DFT results

## Ir2B (P63/mmc, no. 194), Ge as a dilute alloying solute
DFT (r2SCAN) results
heat of solution of Ge: 1.09 eV
heat of solution of Ge at saturation: 1.76 eV
change of volume by one atom of Ge: 1.8 Å³

## stannite Cu2CdSnSe4 (I-42m)
DFT (PBEsol) results
bulk modulus: 63 GPa

## CaRh2Sn (Fm-3m)
DFT (r2SCAN) results
energy of formation: -0.58 eV per atom

## Tl5Hg2I4Br5 (I4/mcm, no. 140)
hybrid DFT (HSE06) results
calculated band gap: 2.80 eV

## Hf2Mo2C3(0001) surface (R-3m, no. 166), sites: 2
the study of adsorption in the RPA (on RPBE's orbitals and structures) results
energy of CO on one atom less that at its best other site, in the RPA: -0.03 eV

## SrMg3Cd12Te16(211) surface (I-43m, no. 217)
DFT (r2SCAN) results
surface energy: 0.43 J/m²

## triclinic nickel(II) metavanadate, ion: Li, by: interstitial, directions: 1
r2SCAN+U (on a learned potential's structures, which DFT didn't relax again where its forces were small, with any size correction from that potential's own relaxations) results
migration barrier for interstitial Li along the easiest path: 1.193 eV

## spinel manganese gallium oxide
HSE06, of the electrons alone, at long wavelengths results
refractive index: 1.930
birefringence: 0.000